Computed values

Compound & Space group & Case & Method & Remark & Highest-frequency Γ mode without LO–TO splitting [cm-1] \\
\hline
cubic GeTi3 & No. 223 & - & SG4 & without LO-TO splitting & 340 \\
tetragonal Ag5Cu4 & No. 139 & - & EAM (force field) & without LO-TO splitting & 225 \\
triclinic C10H12N2O8S2 & No. 2 & at a pressure of 1 GPa & PET-OMAD-S+D3(BJ) (machine-learned potential) & without LO-TO splitting & 3168 \\
Mo3CoPt2Ni2 & Pmmm & - & PET-OMat-S (machine-learned potential) & without LO-TO splitting & 228 \\
rhombohedral AgNi2Sc4Zn & No. 166 & - & SevenNet-0 (machine-learned potential) & without LO-TO splitting & 195 \\
hexagonal Mn2N & No. 194 & - & DFT-PBEsol & without LO-TO splitting & 609 \\
orthorhombic AgAuPd2W2 & No. 74 & - & MACE-MPA-0 (machine-learned potential) & without LO-TO splitting & 175 \\
monoclinic Rb2SbScSe4 & No. 10 & - & SevenNet-0 (machine-learned potential) & without LO-TO splitting & 186 \\
NaYCo4O8 & F-43m & - & PET-OMat-S (machine-learned potential) & without LO-TO splitting & 731 \\
trigonal Al4As5BiIn2 & No. 156 & - & PET-MAD-S 1.6 (machine-learned potential) & without LO-TO splitting & 376 \\
rhombohedral BiNaSTe & No. 160 & - & SevenNet-0 (machine-learned potential) & without LO-TO splitting & 191 \\
cubic Ba2FePtZn6 & No. 225 & - & SevenNet-l3i5 (machine-learned potential) & without LO-TO splitting & 314 \\
monoclinic C5H5Br5 & No. 14 & at a pressure of 8 GPa & r²SCAN+D3(BJ) & without LO-TO splitting & 3183 \\
hexagonal CaGeMg & No. 189 & - & SOGGA11 & without LO-TO splitting & 266 \\
Ba2Lu2O5 & C2/m & - & MACE-MPA-0 (machine-learned potential) & without LO-TO splitting & 569 \\
orthorhombic B3TaTiV & No. 44 & - & PET-OMat-S (machine-learned potential) & without LO-TO splitting & 652 \\